formula; space group; system; functional; remark; result
cation-initiated In4P3As on GaInAs2 under +1% strain; -; -; VASP (PBE); positive if it keeps its carrier in the second material; "valence band discontinuity 0.328 eV; ΔE_CB 0.300 eV"
PdPb2Cl6; C2/m; thallium atom occupying a lead lattice site; r²SCAN, against HSE06's band edges; -; "donor level below the CBM 2.16 eV; dopant's acceptor transition level relative to the VBM 0.91 eV; trap depth of the deepest defect level, relative to the nearest band edge 0.91 eV"
CsLa3SbTe; I4/mmm; -; DFT-PBE; -; volume per atom 44.3 A^3/atom
Cu: the Cu(111) surface with 1 F and 2 S added, structure 42935e; -; -; our DFT code (PBEsol); -; total energy change from the initial state -0.29 eV
GaTlF6; R-3; -; optB86b-vdW; -; net magnetic moment μ 0.00 μB/atom
Ir(111)-supported Pt3Ag with an applied strain of +2% at 180 °C; -; -; VASP (RPBE); -; "ε_d -2.21 eV; minimum exchange energy with the second layer 0.88 eV; C–O stretching wavenumber of CO adsorbed at a top site 2060 cm^-1; coverage of CO 0.24 ML"
C15 Laves phase V2Ta; -; -; DFT (r2SCAN); -; net magnetic moment μ 0.00 μB/atom
Re3As7; Im-3m; compare: mixture; DFT-PBEsol; -; band gap calculated with the PBEsol functional 0.00 eV